DFT results

Task: estimate the r²SCAN + Boltzmann transport with a constant relaxation time result for half-Heusler NiSbZn (at the r2SCAN equilibrium geometry) (remark: this method missed its lab check on Hall coefficients for a constant mean free path).
Answer: ordinary weak-field Hall coefficient at 295 K (negative if electron-like) 1.36 ×10⁻¹⁰ m³/C

Task: estimate the HSE06-D3//r²SCAN+rVV10 result for Ti(NMe2)4 adsorbed on hydroxylated monoclinic ZrO2(-111), with 4.5 bridging OH per nm² (coverage 0.75 per nm², intact) (remark: not checked against measurements; a bond of the surface opens).
Answer: adsorption energy (negative if bound) -2.03 eV

Q: What does optB88-vdW//rev-vdW-DF2 give for C2H4 on Al/Ni-terminated NiAl(110) (remark: the same calculation in rev-vdW-DF2 missed its lab check)?
A: The adsorption energy (negative if bound) is -0.44 eV and the formation energy (against CH4(g) and H2(g)) is 1.88 eV.

Q: What does rev-vdW-DF2//r²SCAN+rVV10 give for the reaction C2H4(g) → C2H4* (addition to dangling bonds; one C atom bonds to each site) at two neighbouring top atoms (bare C and bare C) on 4H-SiC(000-1), otherwise H-terminated (A = 0.98 nm² per surface cell) (remark: not checked against measurements)?
A: The reaction energy (from the separated reactants to the product) is -3.73 eV.

Q: What does HSE06 give for Cl on O's site in B-Nb2O5 (C2/c) (on the 8f site with 2 Nb neighbours at a mean 1.94 Å) (remark: a further charge may be stable; this method missed its lab check)?
A: The highest stable charge is 1 e and the lowest stable charge is 0.00 e.

Q: What does r²SCAN+rVV10 give for the reaction O-H* + PH2(tBu) → O-PH(tBu)* + H2 (PH2(tBu) = (tert-butyl)phosphine) on model SiOCH: methylated a-SiO2, 2.8 Si-CH3 nm⁻², 1.4 OH nm⁻² (A = 1.45 nm² per cell) (remark: one patch of a glass that a learned potential made; the slab may have a lower form)?
A: The Bader charge of the reacting O atom at the transition state is -1.43 e and the Bader charge of the reacting P atom at the transition state is 1.39 e.

Q: What does r²SCAN+rVV10 give for a surface Si atom (bonded to 3 Si, and to As of the adsorbate; 0.5 Å below the adsorbate-free surface's top heavy atom) beside intact adsorbed AsH3 on p(2×2) asymmetric-dimer reconstruction of clean Si(100) (adsorption density 0.85 nm⁻²) (remark: at best metastable, as a reacted form is lower)?
A: The shortest bond length Si-Si is 2.36 Å, the longest bond length Si-Si is 2.42 Å and the bond length Si-As (to the adsorbate) is 2.42 Å.

Q: What does r²SCAN ΔSCF give for Ge incorporated on the N sublattice in beta-N4Si3 (charge +3, on the N site with 3 Si at 1.73 to 1.74 Å, atom: Ge with 6 N at 2.31 to 2.96 Å and 5 Si at 2.81 to 2.97 Å, part of the defect) (remark: such values missed their lab check)?
A: The core-level Ge 2p binding-energy shift (relative to Ge on Si's site at charge 0) is 1.68 eV, the initial-state part of the Ge 2p shift (relative to Ge on Si's site at charge 0) is 2.12 eV and the final-state (screening) part of the Ge 2p shift (relative to Ge on Si's site at charge 0) is -0.44 eV.

Task: estimate the ωB97M-V//ωB97X-D3(BJ) result for gaseous BaMe (name: methylbarium).
Answer: change in the cation's energy on relaxing from the neutral's geometry -0.04 eV and change in the anion's energy on relaxing from the neutral's geometry -0.01 eV

Task: estimate the PBEsol + Landauer transport result for Ag at the Σ9 (114)[1-10] symmetric tilt grain boundary in bcc Mo (substituting for Mo, 1.19 solute atoms per nm²) (remark: the same calculation in r2SCAN missed its lab check on pure metals' clean boundaries; may not be converged).
Answer: specific resistance added to the clean boundary's 0.028 fΩ m², specific resistance 0.867 fΩ m², mean electron reflection probability 52.4 % and Landauer conductance per area 0.6044 ×10¹⁵ S/m²

Task: estimate the HSE06 result for LaGaBi2 (P6/mmm) (r2SCAN structure) (remark: without dispersion, so weakly bound layers or chains may lie too far apart).
Answer: ballistic conductance per area (across the (0001) plane) 0.322 ×10¹⁵ S/m², ballistic conductance per area (across the (10-10) plane) 0.173 ×10¹⁵ S/m², ballistic conductance per area (across the (11-20) plane) 0.172 ×10¹⁵ S/m² and ballistic conductance per area (across the (10-11) plane) 0.307 ×10¹⁵ S/m²

Q: What does scalar-relativistic Hartree-Fock give for a two-atom system of uncharged C and La in free space (lowest electronic state found, head-on collision, vs. center-of-mass energy) (remark: not checked against measurements)?
A: The distance of closest approach (at 1000 eV) is 0.4403 Å and the distance of closest approach (at 3000 eV) is 0.2804 Å.

Task: estimate the harmonic transition-state theory on r²SCAN+rVV10//rev-vdW-DF2 result for the reaction Ta((CH3)3CN)(N(CH3)2)3* → Ta((CH3)3CN)(CH3NCH2)(N(CH3)2)2* + H* on Al-terminated Al3Ta(110) precovered with 15.1 H per nm² (in-plane cell area 1.86 nm²) (remark: the same calculation in rev-vdW-DF2 missed its lab check on clean surfaces' barriers; may be too fast, as any rise to the separated fragments isn't counted).
Answer: log10 of the forward rate constant in s⁻¹ (200 °C) -4.1, log10 of the forward rate constant in s⁻¹ (300 °C) -1.2, log10 of the forward rate constant in s⁻¹ (400 °C) 0.9 and log10 of the reaction probability per collision from the gas (300 °C, if the layer doesn't block it) -11.5

Task: estimate the transition-state theory on r²SCAN+rVV10 (no better than guessing on published processes) result for the initial uptake of HfI4 with no inhibitor on non-crystalline MoO3 bearing 4.1 surface OH per nm² as a stand-in for the native oxide of Mo metal in comparison with non-crystalline SiO2 bearing 4.1 surface OH per nm² (precursor partial pressure 10 Pa) (remark: this method missed its lab check on sticking probabilities; first steps on ideal surfaces, not a film's selectivity; one patch of a glass that a learned potential made; the reference surface relaxed to a lower form; the slab has a lower form; this approach missed its lab check on selectivity).
Answer: log10 of the uptake rate on oxidised Mo over that on SiO2 (150 °C) 0.0, log10 of the uptake rate on oxidised Mo over that on SiO2 (250 °C) 0.0 and log10 of the uptake rate on oxidised Mo over that on SiO2 (350 °C) 0.0

Task: estimate the LC-ωPBE-D3(BJ)/SMD//B3LYP-D4 result for aqueous Mo-O scission with HBr as the etching species (MoO2(OH)-OMoO2OH cluster for MoO3) (explicit solvation by 3 extra waters, 1 molar etchant in preassociated form, bond from metal to entering group formed first) (remark: this method missed its lab check; the vibrations don't confirm a saddle; the metal has fewer neighbors than in many solids, so may react far more easily than its film; the metal may hold too few waters; ωB97M-V's barriers on metals are below measured ones; forms with a further bridge, which can be much lower, were left out).
Answer: Gibbs energy barrier at 25 °C (largest rise from the reactants or any minimum reached first) 50.1 kJ/mol and log10 of the Eyring rate per bond in s⁻¹ (25 °C, 1 mol/L of preassociated etchant) 4.0

Q: What does r²SCAN-D4/SMD//B3LYP-D4 give for Si–O bond cleavage in Si(OH)2F-OSi(OH)3 (a cluster model of SiO2) by HF2⁻ in aqueous solution (plus 3 explicit H2O, etchant conc. 1 M, proceeding associatively) (remark: this method missed its lab check)?
A: The Gibbs energy barrier at 25 °C (largest rise from the reactants or any minimum reached first) is 46.5 kJ/mol and the log10 of the Eyring rate per bond in s⁻¹ (25 °C, 1 mol/L of etchant) is 4.6.